Crystal & Space group & System & Functional & Remark & Surface energy [J/m²] \\
\hline
Fe2Co3Pt5 & P4/mmm & (110) surface, 5.7 Å film & PET-OMat-S (machine-learned potential) & - & 2.20 \\
rhombohedral Li4SrBi2 & R-3m & (11-20) surface plane, 9.5 Å thin film & PET-MAD-S 1.6 (machine-learned potential) & - & 0.64 \\
orthorhombic Sc2InN3 & Pmmn & (010) surface plane, 6.8 Å thin film & MACE-MPA-0+D3(BJ) (machine-learned potential) & - & 1.53 \\
hexagonal ZrAuGa & P-6m2 & (11-20) surface plane, 4.3 Å thin film & HISS & doubtful: it includes the strain energy of another functional's geometry & 1.75 \\
monoclinic Sc2NO & C2/c & (001) surface plane, 11.1 Å thin film & WC & doubtful: it includes the strain energy of another functional's geometry & 1.48 \\
Cd2ZnS2Te & Imm2 & (010) surface, 4.2 Å film & HSE12+SOC & doubtful: it includes the strain energy of another functional's geometry & 0.27 \\
monoclinic Ti2WCu4Al & P2_1/m & (010) surface plane, 5.0 Å thin film & HSE06 & doubtful: it includes the strain energy of another functional's geometry & 1.95 \\
monoclinic TiAu9 & C2/m & (010) surface plane, 8.0 Å thin film & PET-OMat-S (machine-learned potential) & - & 1.06 \\
orthorhombic TaPt2Ni & Pmmn & (100) surface plane, 4.4 Å thin film & HSE06 & doubtful: it includes the strain energy of another functional's geometry & 2.19 \\
tetragonal Y2MnAsO8 & I-4m2 & (100) surface plane, 10.6 Å thin film & PBEsol & - & 0.56 \\
rhombohedral CaMgAu2 & R-3m & (11-20) surface plane, 7.0 Å thin film & LDA & doubtful: it includes the strain energy of another functional's geometry & 0.98 \\
orthorhombic Mg2ZnS2Se & Cmc2_1 & (100) surface plane, 6.0 Å thin film & r2SCAN & - & 0.66 \\
W4Mo5 & I4/mmm & (110) surface, 13.3 Å film & SOGGA & doubtful: it includes the strain energy of another functional's geometry & 3.45 \\
tetragonal ScRuNiSi2 & I-4m2 & (100) surface plane, 7.7 Å thin film & HSE06 & doubtful: it includes the strain energy of another functional's geometry & 2.27 \\
cubic ZrCoNiZn & F-43m & (110) surface plane, 4.2 Å thin film & PBEsol & - & 1.77 \\
rhombohedral Ge5S2Se2Te & R3m & (11-20) surface plane, 7.8 Å thin film & HSE12+SOC & doubtful: it includes the strain energy of another functional's geometry & 0.14 \\
tetragonal ScCo4Sb2 & P4_2/mnm & (100) surface plane, 7.3 Å thin film & r2SCAN & - & 1.05 \\
CaY2Se4 & Imma & (110) surface, 14.5 Å film & r2SCAN+rVV10 & - & 0.56 \\
monoclinic Au5Zn2 & C2/c & (110) surface plane, 9.1 Å thin film & r2SCAN+SOC & doubtful: it includes the strain energy of another functional's geometry & 0.93 \\
trigonal YScPd2Ga2 & P-3m1 & (11-20) surface plane, 4.4 Å thin film & r2SCAN & - & 1.50 \\
Mg3Y2Cu & P63/mmc & (10-10) surface, 5.1 Å film & PBEsol & - & 0.99 \\
SrAu2SnS4 & I222 & (100) surface, 6.5 Å film & PBEsol+D3(BJ) & doubtful: it includes the strain energy of another functional's geometry & 0.72 \\
tetragonal Fe2Al & I4_1/amd & (001) surface plane, 22.3 Å thin film & GAM & doubtful: it includes the strain energy of another functional's geometry & 2.40 \\
hexagonal Au7Cu2 & P-62m & (10-10) surface plane, 20.0 Å thin film & HSE06 & doubtful: it includes the strain energy of another functional's geometry & 1.03 \\